First-principles data

dissociation of adsorbed N2H4 into 2 adsorbed NH2 on Rh(211) with 9.4 preadsorbed NH per nm², 1.07 nm² cell; RPBE//rev-vdW-DF2 (remark: the barrier may be too high, as the path starts above the reactants' lowest state; the layer rearranges into a higher form than its reference, and a lower one may exist; any barrier to entering the layer is left out); transition-state energy referenced to the vapour-phase reactant 1.09 eV
the reaction NH3* → NH2* + H* on Mo(321) precovered with 1.2 C6H6 per nm², 1.67 nm² cell; optB88-vdW//rev-vdW-DF2 (remark: the same calculation in rev-vdW-DF2 missed its lab check on clean surfaces' barriers; any barrier to entering the layer is left out); transition-state energy referenced to the vapour-phase reactant -0.45 eV
reaction Cu(hfac)(vtms)* → Cu(CF3C(O)CC(CF3)O)(vtms)* + H* on Al-terminated θ-CuAl2(001) precovered with 13.7 H per nm², 1.83 nm² cell, hfac: hexafluoroacetylacetonate, vtms: vinyltrimethylsilane, SiC5H12; r²SCAN+rVV10//rev-vdW-DF2 (remark: the same calculation in rev-vdW-DF2 missed its lab check on clean surfaces' barriers; the barrier may be far too high, as the path may not begin at the reactant's lowest pose; the surface itself rearranges; the layer rearranges into a higher form than its reference, and a lower one may exist; may include a further rebuilding of the surface); transition-state energy referenced to the vapour-phase reactant 0.65 eV
the reaction MoBr4* → MoBr3* + Br* on Si-terminated tetragonal MoSi2(112) precovered with 4.0 N(CH3)2 per nm², 1.24 nm² cell; rev-vdW-DF2 (remark: this method missed its lab check on clean surfaces' barriers; the surface itself rearranges; the layer rearranges into a higher form than its reference, and a lower one may exist; the path may rise further; only an estimate, as no saddle converged); transition-state energy referenced to the vapour-phase reactant 0.32 eV
reaction Ti(CH3CH(CH3)O)4* → Ti(CH3CH(CH3)O)3(CH3C(CH3)O)* + H* on Si-terminated C54-TiSi2(111) precovered with 13.2 H per nm², 1.82 nm² cell; optB88-vdW//rev-vdW-DF2 (remark: the same calculation in rev-vdW-DF2 missed its lab check on clean surfaces' barriers; the layer has a lower arrangement that the search missed; the surface itself rearranges; the layer rearranges into a higher form than its reference, and a lower one may exist; the search may have missed a lower arrangement of the layer; may include a further rebuilding of the surface); transition-state energy referenced to the vapour-phase reactant -0.40 eV; coverage-induced shift of the transition-state energy from its clean-surface value, both relative to the gas phase 0.55 eV
reaction Ir(C2H4)2(Cp)* → Ir(C2H4)(Cp)* + C2H4* on Ir(111) precovered with 7.4 O per nm², 1.61 nm² cell; rev-vdW-DF2 (remark: this method missed its lab check on clean surfaces' barriers; the barrier may be far too high, as the path may not begin at the reactant's lowest pose; any barrier to entering the layer is left out; DFT didn't follow the whole path); transition-state energy referenced to the vapour-phase reactant -0.15 eV
reaction Ti(CH3)Cl3* → Ti(CH2)Cl3* + H* on Al-terminated γ-TiAl(110) precovered with 8.8 Cl per nm², 1.37 nm² cell; r²SCAN+rVV10//rev-vdW-DF2 (remark: the same calculation in rev-vdW-DF2 missed its lab check on clean surfaces' barriers; the layer has a lower arrangement that the search missed; the surface itself rearranges; counts from the reactant's rearranged layer; the search may have missed a lower arrangement of the layer; may include a further rebuilding of the surface; the layer is metastable; the slab's lower magnetic state isn't used); transition-state energy referenced to the vapour-phase reactant 0.84 eV
Si3H8* → SiH3SiH2SiH2* + H* on Ni-precovered, Si-terminated NiSi2(111) (15.6 Ni/nm²), 1.15 nm² cell; optB88-vdW//rev-vdW-DF2 (remark: the same calculation in rev-vdW-DF2 missed its lab check on clean surfaces' barriers); transition-state energy referenced to the vapour-phase reactant -2.61 eV
reaction Ru(Me-amd)2(CO)2* → Ru(Me-amd)(CO)2* + Me-amd* on Al-terminated RuAl(100) precovered with 13.6 H per nm², 1.61 nm² cell, Me-amd: N,N'-dimethylacetamidinate; r²SCAN+rVV10//rev-vdW-DF2 (remark: the same calculation in rev-vdW-DF2 missed its lab check on clean surfaces' barriers; the barrier may be far too high, as the path may not begin at the reactant's lowest pose; any barrier to entering the layer is left out; DFT didn't follow the whole path); transition-state energy referenced to the vapour-phase reactant -2.55 eV
H loss from SiH3CH3* to give SiH2CH3* and H* on the Si-terminated (112) facet of tetragonal-phase WSi2 already carrying 6.4 Br adatoms per nm², 1.24 nm² cell; RPBE//rev-vdW-DF2 (remark: the layer has a lower arrangement that the search missed; the surface itself rearranges); transition-state energy referenced to the vapour-phase reactant 1.79 eV
decomposition of *HCOOH to *HCO and *OH on C2H5-modified Ru(10-15) (C2H5 coverage 5.9 nm⁻²), 1.35 nm² cell; r²SCAN+rVV10//rev-vdW-DF2 (remark: the same calculation in rev-vdW-DF2 missed its lab check on clean surfaces' barriers; the layer has a lower arrangement that the search missed; the barrier may be too high, as the path starts above the reactants' lowest state; the layer rearranges into a higher form than its reference, and a lower one may exist; the search may have missed a lower arrangement of the layer; any barrier to entering the layer is left out); transition-state energy referenced to the vapour-phase reactant -0.01 eV
surface reaction NiCl2* → NiCl* + Cl* on NiSi (111), Ni/Si-terminated, carrying 6.9 Cl per nm² beforehand, 1.16 nm² cell; RPBE//rev-vdW-DF2 (remark: the saddle has no imaginary mode on a rigid slab; the layer rearranges into a higher form than its reference, and a lower one may exist); transition-state energy referenced to the vapour-phase reactant -0.22 eV; coverage-induced shift of the transition-state energy from its clean-surface value, both relative to the gas phase 2.55 eV